r2SCAN+rVV10 predicts that a neutral selenium vacancy defect (site 3 of 3) in a sheet of ordered As2S1.5Se1.5 (30-atom cell, chemical potentials of the pure elements) (remark: doubtful: it includes the strain energy of another functional's geometry) has a defect formation enthalpy ΔH_f of 1.00 eV.